First-principles data

Compound  Space group  Functional  Remark  Result
tetragonal SrWO₄(101)/rhombohedral Al₂O₃(011̄2)  -  r2SCAN+rVV10 with HSE06 band edges  -  valence band offset Ev(film) − Ev(substrate) -0.588 eV; conduction band offset Ec(film) − Ec(substrate) -2.84 eV
Pnma NiSi(011) on Pnma Ni3B(001)  -  r2SCAN+rVV10  -  ideal work of separation 4.85 J/m^2; shortest interatomic distance across the interface 2.21 angstrom; contact potential difference V_CPD -0.0661 eV
fcc Au(111)/triclinic Ca₂V₂O₇(001) stack  -  r2SCAN+rVV10  -  shortest interatomic distance across the interface 2.31 angstrom; interface dipole (ID) 0.785 eV
bilayer Zr5P2Te4  -  r2SCAN+rVV10  this method failed a lab check: work of separation  W_sep 0.385 J/m^2
fcc Al(111)/tetragonal W₅Si₃(100) stack, coincidence cell 4  -  r2SCAN+rVV10  -  ideal work of separation 2.63 J/m^2; shortest interatomic distance across the interface 2.56 angstrom; contact potential difference V_CPD -0.324 eV
R-3 ZnPtF6(01-12) on P212121 Ag2GeO3(010)  -  r2SCAN+rVV10  -  ideal work of separation 0.743 J/m^2; shortest interatomic distance across the interface 1.94 angstrom; interface dipole (ID) 1.03 eV
orthorhombic Rb₂S₃(010)/cubic Si(100), coincidence cell 3  -  r2SCAN+rVV10 with HSE06 band edges  -  valence band offset Ev(film) − Ev(substrate) -0.385 eV; conduction band offset Ec(film) − Ec(substrate) 0.894 eV
Y₅Pu₃Se₈  R3̄m  DFT (r2SCAN)  the magnetic order is undecided  max. atomic moment 5.21 μB; magnetization 0.52 T; Fermi-level spin polarization magnitude 42 %; energy by which FM order is favored over the best competing order 0.0 meV per magnetic atom
hexagonal SrPd₅(0001)/cubic SiGe(110) stack  -  r2SCAN+rVV10  -  shortest interatomic distance across the interface 2.25 angstrom; interface dipole (ID) -0.00914 eV
trigonal Sc₂C(0001)/hexagonal Zn(0001) stack  -  r2SCAN+rVV10  -  ideal work of separation 2.26 J/m^2; shortest interatomic distance across the interface 2.80 angstrom; contact potential difference V_CPD -0.344 eV
F-43m CuBr(110) on F-43m InP(100), fit 2  -  r2SCAN+rVV10  -  shortest interatomic distance across the interface 2.14 angstrom
MAX-phase Ti₂AlN(0001)/cubic YB₆(111) stack  -  r2SCAN+rVV10  -  ideal work of separation 4.66 J/m^2; shortest interatomic distance across the interface 2.36 angstrom; contact potential difference V_CPD 0.706 eV
cubic RbBr(110)/orthorhombic LaYO₃(001) stack, coincidence cell 2  -  r2SCAN+rVV10  -  ideal work of separation 0.488 J/m^2; shortest interatomic distance across the interface 2.88 angstrom; interface dipole (ID) -0.913 eV
P63mc AlN(11-20) on P2/c InTaO4(010)  -  r2SCAN+rVV10  -  ideal work of separation 2.86 J/m^2; shortest interatomic distance across the interface 1.77 angstrom; interface dipole (ID) -0.482 eV
cubic Sc₂O₃(100)/orthorhombic Ba₂ZnSb₂(010)  -  r2SCAN+rVV10 with HSE06 band edges  -  valence band offset Ev(film) − Ev(substrate) -3.84 eV; conduction band offset Ec(film) − Ec(substrate) 1.23 eV
fcc Al(100)/MoSi2-type TaNi₂(001) stack  -  r2SCAN+rVV10  -  ideal work of separation 4.07 J/m^2; shortest interatomic distance across the interface 2.30 angstrom; contact potential difference V_CPD -0.892 eV